DFT results

Calculations on BF3 adsorbed on bare θ-TaN(0001), ending in Ta (coverage 1.12 per nm², intact) with vdW-DF2 (remark: the surface is metastable, as it has a lower form) yield a shortest bond from adsorbate B to surface Ta of 2.58 Å. With rev-vdW-DF2, we obtain for the BF3 adsorption complex on clean Ta(110) (coverage 0.81 per nm², intact) a shortest bond from adsorbate B to surface Ta of 2.50 Å.